Compound  Space group  Case  Method  Remark  Result
hexagonal TaN  P-6m2  B<sub>i</sub> center, most stable site, B takes a site of N and pushes that atom out, B next to 1 N, host N displaced off the lattice sites  r2SCAN  -  ħω_min of the three B normal modes (frozen host) 78 meV; second-lowest of the three local vibrational mode energies of B (host atoms fixed) 79 meV; highest vibrational mode energy ħω of B (host atoms fixed) 104 meV
diamond cubic Si  -  Sb<sub>Si</sub>-B<sub>Si</sub> complex, charge 0, C3v symmetry, local vibrational mode: the highest of 2, 2-fold degenerate  HSE06 at r2SCAN's lattice  -  harmonic wavenumber for a supercell of 64 lattice sites with single-k-point sampling 655 cm^-1
cleavage of the Ge–Ge bond in Ge(GeH<sub>3</sub>)(OH)<sub>2</sub>-GeH<sub>3</sub> (Ge cluster model) by NH<sub>3</sub> in aqueous solution  -  3 further explicit waters, etchant at 1 mol/L, direct path with no adduct  ωB97M-V/SMD//B3LYP-D4  this method missed its lab check  free energy of the pre-reaction complex with respect to the isolated reactants at 25 °C 20.0 kJ mol⁻¹; Gibbs free energy of the first transition state (Ge-N bond formation and Ge-Ge bond cleavage) relative to the separated reactants at 25 °C 120.6 kJ mol⁻¹; ΔG of the intermediate vs. separated reactants (bond broken, new group bound to the center, 25 °C) 116.8 kJ mol⁻¹; TS2 free energy referenced to the free reactants (H-transfer step, T = 25 °C) 131.7 kJ mol⁻¹; Gibbs energy ΔG of the post-reactive complex relative to the reactants at infinite separation (25 °C) 23.0 kJ mol⁻¹
rhombohedral ZnInGaO<sub>4</sub>  R3m  Ca<sub>Ga</sub> center  HSE06  -  nearest-neighbour distance d<sub>NN</sub> of Ca (neighbour: O), charge 0 2.12 Å; calcium displacement from the lattice site in the 0 charge state 0.04 Å; nearest-neighbour distance d<sub>NN</sub> of Ca (neighbour: O), charge -1 2.14 Å; calcium displacement from the lattice site in the -1 charge state 0.05 Å
a regular Si-O bond near the interface of SiO2 on the polar faces of GaN  -  1.3 Å into the amorphous SiO2 from interface 1, the Ga face, (0001), of GaN against SiO2, total charge 0, reaction: Si-O + H2O → Si-OH + H-O  r2SCAN+rVV10  one path at one site in one model; an end point may not be fully relaxed; the products have a lower arrangement; not checked against measurements  formation energy of the final state from the neutral site and gas-phase H<sub>2</sub>O -1.46 eV
amorphous Si2N2O with 1.7 NH2, 3.4 OH and 3.4 NH per nm²  -  reaction N-H* + MoCl5 → N-MoCl4* + HCl, 1.18 nm² cell  optB88-vdW//r2SCAN+rVV10  r2SCAN+rVV10 missed its lab check on barriers; includes a surface proton's move; its edge-sharing tetrahedra may be unusually reactive; one patch of a glass that a learned potential made; the slab has a lower form  E<sub>TS</sub> − E<sub>IS</sub>, with the adsorbed state as initial state (IS) 0.94 eV
fluorine incorporated at one Si lattice site 4.6 Å beneath the NiSi<sub>2</sub>(111) surface (Si-terminated)  -  F relaxes off the site  rev-vdW-DF2  -  F height above the topmost atoms of the clean surface -3.87 Å; off-site displacement of F 1.13 Å; distance between F and the closest Si atom 1.71 Å; distance between F and the closest Ni atom 2.11 Å; Bader effective charge of F -0.88 e; largest shift in a host atom's position 0.37 Å
gas-phase reaction SiH3CH2CHCH2 → CH2CHCH2 + SiH3  -  -  RPBE//PBE0-D3(BJ)  -  ΔH_298K of reaction 251.2 kJ mol⁻¹
a-InGaZnO (In:Ga:Zn = 2:1:1)  -  In atom (neighbours O at 2.11, 2.14, 2.17, 2.23, 2.24 and 2.33 Å; nearest metal Ga at 3.21 Å; 4.48 Å from the defect) at an O vacancy (charge +1; the missing O was bonded to 3 In and 1 Ga; nearest metals In at 1.9 Å, Ga at 2.2 Å, In at 2.7 Å, In at 3.4 Å and In at 3.6 Å)  r2SCAN  not checked against measurements; a learned potential made the glass; this method's Ga and In couplings were 30 to 70% too small in two measured radicals; the isotropic part lacks core polarization; this form is never the stable one in HSE06  A<sub>iso</sub>(¹¹⁵In) 42.7 MHz; principal value of A(¹¹⁵In) with the smallest magnitude 41.0 MHz; principal value of A(¹¹⁵In) with the second-largest magnitude 41.6 MHz; strongest principal hyperfine coupling to the indium-115 nucleus 45.5 MHz
hydroxylated MgO(111), with 13.1 bridging OH per nm²  -  band of the symmetric Hf-Cl stretch of Cl bonded to Hf (mixed with the motion of the slab's own bonds; one mode per cell) at the reacting site after the step O-H* + HfCl4 → O-HfCl3* + HCl, 0.9 nm² cell  PBEsol  not checked against measurements; the product may have lower forms; less sure, as it couples to atoms that were held  infrared intensity per cell for polarization perpendicular to the surface 40 km/mol
amorphous Ta2O5 with 4.7 OH per nm²  -  tetrakis(dimethylamido)hafnium adsorbed on a full inhibitor layer of butylphosphonic acid (bound by BuPO3H2 + OH* → PC4H10O3* + H2O; 4.7 per nm²), less one molecule per cell,, 1.27 nm² cell  transition-state theory on rev-vdW-DF2//r2SCAN+rVV10  not checked against measurements; one patch of a glass that a learned potential made; the reference layer relaxed to a lower form; the slab has a lower form; with estimated vibrations  base-10 logarithm of the rate constant for desorption of the intact molecule in s⁻¹ at 150 °C 11.8
gas-phase reaction TiCl4(OMe2) → TiCl4 + Me2O  -  -  PBE0-D3(BJ)  not checked against measurements  bond dissociation enthalpy at 298 K 34.1 kJ mol⁻¹; entropy of reaction at 298 K and 1 bar 150 J/(mol K)
clean (110) surface of tungsten  -  C atom (bonded to H, N and C, and to W of the surface; one of 2 alike) of intact adsorbed 1,3-dimethylimidazol-2-ylidene, coverage 0.88 per nm²  r2SCAN+rVV10  -  C-H bond distance 1.08 Å; C-N bond distance 1.46 Å; C-C bond distance 1.46 Å; distance from adsorbate C to the bonded surface W atom 2.36 Å; vertical position with respect to the top non-H surface atom prior to adsorption 2.1 Å
the reaction CH2NH2* → CH2NH* + H* on Al-terminated θ-CuAl2(001)  -  -  harmonic transition-state theory on rev-vdW-DF2  this method missed its lab check on barriers  log10(k<sub>f</sub>/s⁻¹) at 200 °C 5.0; log10(k<sub>f</sub>/s⁻¹) at 300 °C 6.4; log10(k<sub>f</sub>/s⁻¹) at 400 °C 7.4; log10 of the reverse rate coefficient in s⁻¹ per surface site at 300 °C, for unit coverages of the reacting species 0.7
a free-standing (010) film of 6 cation layers cut from antipolar orthorhombic (Pbca) Hf0.5Zr0.5O2  -  indexed on a 10.0 × 5.2 × 5.1 Å cell, Hf and Zr in alternate planes, at +1.5% biaxial strain, bare  r2SCAN+rVV10  not checked against measurements  vertical distance from cation layer 1 to cation layer 2, counted from the face where the vacuum level is higher 2.494 Å; vertical distance from cation layer 2 to cation layer 3, counted from the face where the vacuum level is higher 2.605 Å; vertical distance from cation layer 3 to cation layer 4, counted from the face where the vacuum level is higher 2.601 Å; vertical distance from cation layer 4 to cation layer 5, counted from the face where the vacuum level is higher 2.606 Å; vertical distance from cation layer 5 to cation layer 6, counted from the face where the vacuum level is higher 2.480 Å
rutile TiO<sub>2</sub>  -  Va<sub>Ti</sub>-Va<sub>O</sub> complex, charge -1, spin 1/2, about C1 symmetry, nucleus: Ti with 6 O at 1.75 to 2.14 Å, 1.98 Å from the atom with the most spin  HSE06  this charge is never the stable one  smallest-magnitude principal value of the ⁴⁷Ti hyperfine tensor 3.98 MHz; ⁴⁷Ti hyperfine matrix eigenvalue with the second-largest absolute value 4.37 MHz; principal value of A(⁴⁷Ti) with the largest magnitude 4.85 MHz; core-polarization contribution to the ⁴⁷Ti isotropic hyperfine coupling -1.46 MHz
reaction between adsorbed Al(CH<sub>3</sub>CH(CH<sub>2</sub>)CH<sub>3</sub>)2 and adsorbed TiCl<sub>4</sub> yielding Al(CH<sub>3</sub>CH(CH<sub>2</sub>)CH<sub>3</sub>)2Cl and TiCl<sub>3</sub> adsorbates on aluminum-terminated Al<sub>3</sub>Ti(110)  -  -  harmonic transition-state theory on r2SCAN+rVV10//rev-vdW-DF2  the same calculation in rev-vdW-DF2 missed its lab check on barriers; may include the slab's own magnetism; further bonds break past the saddle  log10 of the reverse rate coefficient in s⁻¹ per surface site at 300 °C, for unit coverages of the reacting species 8.0
the gas-phase dissociation TaH2F2 → TaH2F + F  -  -  CCSD(T)//ωB97X-D3(BJ)  not checked against measurements  0 K bond dissociation energy 6.68 eV
amorphous SiO2 with 4.1 OH per nm²  -  etch step (*O)2SiF2 + H2S(g) → (*O)SiF2(SH) + *OH (H2S breaking the Si-O back bond; once the site has reacted with 1 HF), at the Si that starts bonded to F at 1.57, F at 1.58, O at 1.60 and O at 1.61 Å, whose 1.61 Å bond breaks, 1.45 nm² cell  HSE06-D3(BJ)//r2SCAN+rVV10  not checked against measurements; one patch of a glass that a learned potential made; one site of one small amorphous model; the surface is metastable, as it has a lower form  reactant adsorption energy (negative if bound) -0.44 eV; reaction energy from separated reactants to product 0.25 eV; product energy relative to the separated reactants at the best site found 0.14 eV
monoclinic CuAl  C2/m  Cu on Al's site paired with one Al vacancy, cell with β = 125°  RPBE  the same calculation in r2SCAN missed its lab check on diffusion in compounds; its lowest form is Cu vacancy plus 2 × Cu on Al's site; a lower path may exist; the path runs obliquely to this direction  E<sub>m</sub> along c 1.33 eV; c-axis diffusion activation energy Q, E<sub>f</sub> + E<sub>m</sub>, stoichiometric composition at 300 °C 2.44 eV; diffusion barrier along [001] with the lowest metastable state along the pathway as the energy zero 1.18 eV
Zn(CH<sub>3</sub>)<sub>2</sub> + Si<sub>2</sub>H<sub>6</sub> → Zn(SiH<sub>3</sub>)(CH<sub>3</sub>) + SiH<sub>3</sub>CH<sub>3</sub> (silylation, gas phase)  -  -  CCSD(T)//ωB97X-D3(BJ)  not checked against measurements  298 K reaction enthalpy -27.3 kJ mol⁻¹
the gas-phase dissociative electron attachment e⁻ + GeH2F → GeH2 + F⁻  -  -  CCSD(T)//ωB97X-D3(BJ)  not checked against measurements  minimum energy thermochemically required for the reaction at 0 K 0.85 eV
Ga vacancy with added 2 H near the interface of amorphous SiO2 on amorphous InGaZnO4 (model 2)  -  2.4 Å into the amorphous InGaZnO4 from interface 1  TASK  one site in one model; the defect moves or rebonds away from this site; includes a wider rearrangement of the stack; the same calculation in HSE06 missed its lab check  ε(+3/+1) − E<sub>VBM</sub>, a-InGaZnO<sub>4</sub> 0.39 eV; ε(+1/-1) − E<sub>VBM</sub>, a-InGaZnO<sub>4</sub> 0.35 eV
second transition state in the aqueous cleavage of the Si-O bond of Si(OH)3-OCH3 (a cluster model of deposited SiO2) by acid hydrolysis with H3O⁺  -  3 further explicit waters, etchant at 1 mol/L, associative path; at this point: Si-O breaks and H transfer  B3LYP-D4/C-PCM  -  Si-O bond distance (bond to the leaving group) 2.084 Å; imaginary-mode frequency ν<sub>i</sub> (magnitude) 505 cm^-1
SiBr2Cl adsorbed on Si-terminated ZrSi2(021) (axes c < a < b)  -  -  RPBE//rev-vdW-DF2  the same calculation in rev-vdW-DF2 missed its lab check  formation energy referenced to gas-phase HCl, SiH<sub>4</sub>, HBr and H<sub>2</sub> -2.34 eV
amorphous WO3 with 4.1 OH per nm² (a model of tungsten's native oxide)  -  reaction O-H* + Hf(NMe2)4 → O-Hf(NMe2)3* + HNMe2 (Hf(NMe2)4 = tetrakis(dimethylamido)hafnium) at a full inhibitor layer of (dimethylamino)trimethylsilane (bound by SiMe3(NMe2) + H* → SiC3H9* + C2H7N; 2.7 per nm²), less one molecule per cell,, 1.46 nm² cell  rev-vdW-DF2//r2SCAN+rVV10  not checked against measurements; may be too low, as electrons probably enter the slab's coarsely sampled conduction band; one patch of a glass that a learned potential made  adsorbed-product state energy with respect to the isolated reactants 0.00 eV; ΔE<sub>r</sub> for non-interacting reactants going to non-interacting products 0.00 eV
surface-bound SiF<sub>2</sub> on PtSi (011) in the b < a < c axis setting, Si-terminated  -  -  optB88-vdW//rev-vdW-DF2  the same calculation in rev-vdW-DF2 missed its lab check on binding energies  harmonic Gibbs free energy of adsorption at 10 Pa and 200 °C -0.59 eV; harmonic Gibbs free energy of adsorption at 10 Pa and 300 °C -0.33 eV; harmonic Gibbs free energy of adsorption at 10 Pa and 400 °C -0.08 eV
the reaction HCOOH* → COOH* + H* on Ir(111)  -  -  RPBE//rev-vdW-DF2  -  forward barrier E<sub>a</sub>,fwd, referenced to the adsorbed reactant 0.82 eV; E<sub>TS</sub> relative to the gas-phase reactant 0.76 eV
hexagonal Ru  P6<sub>3</sub>/mmc  W on Ru's site at the I1 stacking fault on (0001)  RPBE on r2SCAN geometries  not checked against measurements; the reference site may not be converged  ΔE<sub>seg</sub> (site adjacent to the fault plane, nearest position, negative = segregation favored) -0.048 eV
amorphous Si3N4 with 4.3 F and 4.3 NH per nm²  -  etch step (*N)2SiF2 + HCl(g) → (*N)SiClF2 + *NH (HCl breaking the Si-N back bond; once the site has reacted with 1 HF), at the Si that starts bonded to F at 1.58, F at 1.58, N at 1.72 and N at 1.74 Å, whose 1.72 Å bond breaks, 1.16 nm² cell  rev-vdW-DF2//r2SCAN+rVV10  not checked against measurements; its edge-sharing tetrahedra may be unusually reactive; one patch of a glass that a learned potential made; one site of one small amorphous model; the surface is metastable, as it has a lower form  reaction energy from separated reactants to product -0.22 eV
decomposition of MoO(OH)* to MoO* + OH* on the Si-terminated (10-11) facet of hexagonal-phase MoSi<sub>2</sub>  -  -  harmonic transition-state theory on RPBE//rev-vdW-DF2  the barrier may be far too high, as the path may not begin at the reactant's lowest pose  log10(k<sub>f</sub>/s⁻¹) at 200 °C 3.2; log10(k<sub>f</sub>/s⁻¹) at 300 °C 5.0; log10(k<sub>f</sub>/s⁻¹) at 400 °C 6.2; log10 of the reverse rate coefficient in s⁻¹ per surface site at 300 °C, for unit coverages of the reacting species 7.1
baddeleyite (ZrO<sub>2</sub>)  -  La<sub>Zr</sub> center, charge +2, spin 3/2, about C1 symmetry, nucleus: O with 2 Zr at 2.06 to 2.24 Å, 1 O at 2.31 Å and 1 La at 2.37 Å, 6.0 Å from the atom with the most spin, mean of 2 alike  HSE06  a lower, rearranged state exists  ¹⁷O Fermi contact term -20.2 MHz; uniaxial hyperfine constant b of the oxygen-17 nucleus (A∥ = a + 2b) -27.1 MHz; ¹⁷O quadrupole coupling constant -8.73 MHz; quadrupole asymmetry parameter 0.17; Voronoi atomic spin population ρ 0.509 electrons; local s-channel spin population (PAW-sphere projection) 0.011 electrons